- FePt2Ni5 in P4/mmm, (001) biaxial strain, ε = -1.5%: PET-OMat-S (machine-learned potential) E_strained − E_unstrained 4.113 meV per atom, half-trace of the in-plane stress tensor (compression negative) -3.576 GPa
- Pd2GeSi in Pmc21, +3% biaxial strain in the (001) plane: PET-OMAD-S (machine-learned potential) E_strained − E_unstrained 14.29 meV per atom, half-trace of the in-plane stress tensor (compression negative) 4.852 GPa
- vacancy-ordered double perovskite cesium hexaiodostannate, +1% axial strain in the [111] direction: PET-OMat-S (machine-learned potential) E_strained − E_unstrained 0.097 meV per atom, uniaxial stress (tension positive) 0.069 GPa
- MgZn3S2Se2 in P3m1, -2.25% uniaxial strain along [0001], other dimensions held: MACE-MPA-0 (machine-learned potential) E_strained − E_unstrained 4.059 meV per atom, uniaxial stress (tension positive) -2.556 GPa
- Mg2AsBr in R-3m, (10-10) biaxial strain, ε = +0.5%: PBE E_strained − E_unstrained 0.108 meV per atom, half-trace of the in-plane stress tensor (compression negative) 0.155 GPa
- Mo2Se3Te in P3m1, +2.4% axial strain in the [11-20] direction: SevenNet-l3i5+D3(BJ) (machine-learned potential) E_strained − E_unstrained 3.333 meV per atom, uniaxial stress (tension positive) 2.088 GPa
- GaB2As3 in Imm2, +1% biaxial strain in (001), no Poisson relaxation: PET-OMat-S (machine-learned potential) E_strained − E_unstrained 2.409 meV per atom, half-trace of the in-plane stress tensor (compression negative) 2.234 GPa
- WRuIr2O8 in Cmmm, (100) biaxial strain, ε = -3%: MACE-MPA-0 (machine-learned potential) E_strained − E_unstrained 33.52 meV per atom, half-trace of the in-plane stress tensor (compression negative) -16.78 GPa